Computed values

[r2SCAN] GaYN2 (P3m1): shear modulus (Hill average) = 40.93 GPa, Young's modulus (Hill average) = 111.5 GPa, elastic constant C11 = 200.0 GPa, elastic constant C12 = 87.28 GPa, elastic constant C13 = 103.5 GPa
[PET-OMat-S (machine-learned potential)] Ni2Pd5Sb (I4/mmm): shear modulus (Hill average) = 42.22 GPa, Young's modulus (Hill average) = 116.3 GPa, elastic constant C11 = 212.4 GPa, elastic constant C12 = 121.3 GPa, elastic constant C13 = 144.6 GPa, elastic constant C33 = 174.2 GPa
[MACE-MPA-0 (machine-learned potential)] VTi3C3 (Cmcm): shear modulus (Hill average) = 149.0 GPa, Young's modulus (Hill average) = 367.1 GPa, Poisson's ratio (Hill average) = 0.232, longitudinal speed of sound in a polycrystal = 9.314 km/s, transverse speed of sound in a polycrystal = 5.504 km/s, elastic Debye temperature = 813.3 K
[PBEsol] Cs2SbF6 (Fm-3m): shear modulus (Hill average) = 5.22 GPa, Young's modulus (Hill average) = 13.93 GPa, elastic constant C11 = 20.79 GPa, elastic constant C12 = 10.57 GPa, elastic constant C44 = 5.30 GPa, Poisson's ratio (Hill average) = 0.334